Simulation summary

formula & space group & system & theory & remark & result \\
\hline
orthorhombic Sc2MnTeO8 & Cmmm, no. 65 & Nb substituting for Te, sublattice concentration 1/4 & r2SCAN+rVV10 & - & cell spin magnetic moment 11.07 Bohr magnetons; maximum local spin moment 2.587 Bohr magnetons \\
SrPdF6 & R-3 & neutral Sr vacancy, 32-atom cell & WC & - & cell spin magnetic moment 2 Bohr magnetons; maximum local spin moment 0.248 Bohr magnetons \\
In2Ga4PAs5 & P3m1 & Pb substituting for In (next to 1 As and 3 P), 1 in 8 & r2SCAN+rVV10 & doubtful: the moment doesn't fit the electron count, so bands are partly filled on this k-mesh & cell spin magnetic moment 0.556 Bohr magnetons; maximum local spin moment 0.079 Bohr magnetons \\
Mg2ZnS2Se & Cmc21 & Bi substituting for Zn, 1 in 8 & GGA-PBEsol & - & cell spin magnetic moment 1 Bohr magnetons; maximum local spin moment 0.266 Bohr magnetons \\
SrSiV2O8 & P-3 & neutral Cu interstitial, 36-atom cell & r2SCAN+D3(BJ) & - & cell spin magnetic moment 1 Bohr magnetons \\
tetragonal magnesium boronitride (Mg3BN3) & P4/mmm, no. 123 & Na substituting for Mg (5-fold site), sublattice concentration 1/24 & HSE06 hybrid DFT & doubtful & cell spin magnetic moment 0.986 Bohr magnetons \\
tetragonal SiS2 & I-42d & V substituting for Si, 1 in 8 & r2SCAN meta-GGA & - & cell spin magnetic moment 1 Bohr magnetons; maximum local spin moment 0.982 Bohr magnetons \\
triclinic MoV3S8 & P1, no. 1 & As substituting for S (site 5 of 8), sublattice concentration 1/16 & HSE06+D3(BJ) & - & cell spin magnetic moment 6.577 Bohr magnetons; maximum local spin moment 1.212 Bohr magnetons \\
monoclinic WAlO4 & C2/m, no. 12 & B substituting for O (site 2 of 3), sublattice concentration 1/24 & r2SCAN+rVV10 & - & cell spin magnetic moment 1 Bohr magnetons; maximum local spin moment 0.294 Bohr magnetons \\
rhombohedral TiVO3 & R-3, no. 148 & Zr substituting for Ti, sublattice concentration 1/8 & r2SCAN meta-GGA & - & cell spin magnetic moment 0.000 Bohr magnetons; maximum local spin moment 2.031 Bohr magnetons \\
chalcopyrite copper indium ditelluride & - & Mn substituting for Cu, sublattice concentration 1/10 & DFT-LDA & doubtful: the moment doesn't fit the electron count, so bands are partly filled on this k-mesh & cell spin magnetic moment 4.685 Bohr magnetons; maximum local spin moment 4.205 Bohr magnetons \\
tetragonal potassium tetrafluoroargentate (KAgF4) & I4/mcm, no. 140 & O substituting for F, doped with 12.5% oxygen & SCAN & - & cell spin magnetic moment 1 Bohr magnetons; maximum local spin moment 0.795 Bohr magnetons \\